DFT-PBEsol gives the (10-10) surface of KTlCl2 (space group P-3m1) (7.5 Å film) an ionization potential of 6.11 eV. DFT-PBEsol gives the 6H-zinc sulfide (10-10) surface (film thickness 7.7 Å) an ionization potential of 5.11 eV. Experiment gives ZnS (phase not stated) an ionisation energy of 7.5 eV (photothreshold).